Task: estimate the TASK result for Sn₂TeSe₆ (#162).
Answer: hole mass (harmonic mean over directions) 1.000 m_e

Q: What does r²SCAN give for Ba4Hf3O10 (I4/mmm) (remark: doubtful)?
A: The hole mass (harmonic mean over directions) is 1.568 m_e.

Q: What does r²SCAN+D3(BJ) give for Hf4ZrS5Se5 (P3m1)?
A: The hole mass (harmonic mean over directions) is 0.285 m_e.

Q: What does r²SCAN give for Ba5SrTi4O14 (Amm2) (at 1.5 GPa) (remark: doubtful)?
A: The hole mass (harmonic mean over directions) is 1.418 m_e.